First-principles data

At the r2SCAN level, Y$_2$Au$_5$Al$_8$Si$_2$ in No. 65 shows a B$_0$ of 115 GPa.
At the r2SCAN shifted to the HSE06 gap level, RbCmO$_2$ in No. 166 shows a direct absorption edge (α = 1 μm⁻¹) of 3.86 eV, a calculated blueshift of the absorption onset from the bandgap of 0.07 eV, a direct absorption edge (α = 10 μm⁻¹) of 4.37 eV, an optical absorption coefficient for vertical transitions at a wavelength of 589 nm of 0.00 per μm and an ideal solar cell efficiency for a 0.5 μm thick absorber with direct absorption only of 0.2 %.
At the r2SCAN level, Sr$_4$Au$_3$In in No. 25 shows an absorption cross section per unit volume of a small sphere in water from 400 to 700 nm of 39 μm²/μm³ and an absorption cross section per unit volume of a small sphere in water from 700 to 1350 nm of 7.2 μm²/μm³.
According to r2SCAN, Y$_5$PdS$_4$ in No. 12 has a bare intraband plasma frequency ħω_p of 2.82 eV, a lowest unscreened intraband plasma energy over electric-field directions of 1.95 eV, a lowest plasmon energy of 12.85 eV, a plasmonic figure of merit −ε′/ε″ at 633 nm of 0.59, a solar absorptance of an opaque sample of 45 % and a luminous transmittance T$_{lum}$ for a 10 nm thin film of 52 %.
At the r2SCAN level, Ca$_5$Rh$_2$Au$_2$ in No. 64 shows a L* of 75, a CIELAB a* of 3, a yellowness (b*) of 1 and a C* of 3.
According to r2SCAN, Sc$_6$FeGe$_2$ in No. 189 has a real permittivity ε′ at 633 nm of 2.3 and an imaginary part of the relative permittivity at 633 nm of 13.
According to r2SCAN+rVV10, CrTa2SeS5 in Cm has a modulus of the Cr atomic spin moment with SO coupling of 2.18 μB and a total spin moment M$_{spin}$ with spin–orbit coupling (SOC) of 2.00 μB per formula unit.
According to r2SCAN, the 99Ru Mössbauer spectrum of TaRu6Ga5 in Cmmm has a mean isomer shift δ with respect to metallic ruthenium of -0.51 mm/s.
According to r2SCAN+rVV10, Sr$_2$LaSnO in No. 123 has an atomic volume of 26 Å³ per atom.
According to HSE06, Tl2PbI4 in C2/m has a calculated lowest direct bandgap of 2.32 eV, a calculated fundamental gap including spin–orbit effects of 1.77 eV and a calculated direct gap E$_g$,dir with spin-orbit coupling included of 1.77 eV.
According to r2SCAN, IrPtIn$_2$ in No. 123 has a V$_{zz}$ at the In nucleus of -3.44 ×10²¹ V/m², an EFG asymmetry parameter η at the In site of 0.00, an abs(C$_Q$) for In of 64.2 MHz and a highest In NQR frequency of 10.7 MHz.
At the r2SCAN level, K4Na2TeO6 in P21/c shows an elastic constant C$_{11}$ of 91.9 GPa, an elastic constant C$_{12}$ of 33.3 GPa, an elastic constant C$_{13}$ of 36.8 GPa, an elastic constant C$_{22}$ of 69.6 GPa, an elastic constant C$_{23}$ of 44.9 GPa and an elastic constant C$_{33}$ of 118 GPa.